Calculated properties

amorphous InGaZnO4 (a-InGaZnO4), Zn atom (neighbours O at 1.96, 1.98, 2.06, 2.16 and 2.27 Å; nearest metal Ga at 2.95 Å; 2.64 Å from the defect) at interstitial H (charge +1; as a hydroxyl; nearest metals Ga at 2.3 Å, Zn at 2.6 Å, In at 2.8 Å, In at 2.9 Å and In at 3.0 Å) | r2SCAN meta-GGA (remark: not checked against measurements; a learned potential made the glass; includes a lasting rearrangement of the glass; without the cell's charged background, about 0.2 eV higher per unit of positive charge; with the core hole its sign may differ) | initial-state contribution to the Zn 1s binding energy shift from the average over Zn atoms in the defect-free film: -0.35 eV | initial-state Zn 1s core-level binding energy shift relative to the same atom in the defect-free structure: -0.45 eV
amorphous In-Ga-Zn-O (In:Ga:Zn = 1:1:4), Zn atom (bonded to 4 O; 2.69 Å from the defect) at interstitial H (charge +1; as a hydroxyl; nearest metals Zn at 2.4 Å, Zn at 2.4 Å, Zn at 2.5 Å, Zn at 2.7 Å and Zn at 2.8 Å) | r2SCAN meta-GGA (remark: not checked against measurements; a learned potential made the glass; without the cell's charged background, about 0.2 eV higher per unit of positive charge; with the core hole its sign may differ) | initial-state contribution to the Zn 1s binding energy shift from the average over Zn atoms in the defect-free film: 0.04 eV | initial-state Zn 1s core-level binding energy shift relative to the same atom in the defect-free structure: 0.21 eV